First-principles data

DFT (PBEsol) gives antifluorite lithium sulfide a min. optical phonon freq. at Γ (imag. as negative) of 337.1 cm-1, an isotropic average of the lattice thermal conductivity tensor at 300 K of 13.59 W m-1 K-1 and an average κ_L at 300 K (isotopically pure) of 14.18 W m-1 K-1.